First-principles data

When ZnGa2SeSTe2 (P1) (-2% biaxial strain in the (100) plane) is calculated with PBEsol, the lowest ω_opt(Γ) (< 0 if imaginary) is 65.76 1/cm.
Experiment gives ZnS (P63mc) a band gap of 3.91 eV (2H, 2 K, gap at Gamma). We ran DD-RSH-CAM on wurtzite ZnS (P63mc) and found that its theoretical band gap is 4.15 eV.
When the cadmium tin selenide Cd4SnSe5 (No. 139) is calculated with r2SCAN+SOC, the mean density of states in a window of roughly ±0.2 eV centred on EF is 0.119 states/eV per atom.
We ran r2SCAN+rVV10 on TiMoS3Te (No. 156) and found that its lowest ω_opt(Γ) (< 0 if imaginary) is 30.80 1/cm.
When Ge3Sn (No. 160) is calculated with PET-OMAD-S (machine-learned potential), the cell volume per atom is 25.7 Å3/atom.
When intermetallic MnGa (No. 198) (pressure: 5 GPa) is calculated with PBEsol, the lowest ω_opt(Γ) (< 0 if imaginary) is 84.68 1/cm.
We ran HSE06 on the hafnium tantalum niobium carbide Hf3Ta2NbC6 (No. 164) and found that its theoretical band gap is 0.00 eV.
We ran HSE06 on SrCuAgPbSSe3 (No. 1) and found that its theoretical band gap is 0.63 eV.
We ran PBEsol on the indium gallium aluminum arsenide In2Ga2Al3As7 (No. 160) and found that its ΔEf is -0.31 eV/atom.
When intermetallic Pd2Ag2Zn (No. 139) is calculated with SCAN, the mean density of states in a window of roughly ±0.2 eV centred on EF is 0.235 states/eV per atom.
We ran LDA on SbSO (No. 139) (remark: doubtful: it includes the strain energy of another functional's geometry) and found that its ΔEf is -0.93 eV/atom.
When the silver magnesium indium oxide AgMg2InO4 (No. 121) is calculated with WC, the theoretical minimum direct band gap is 0.501 eV.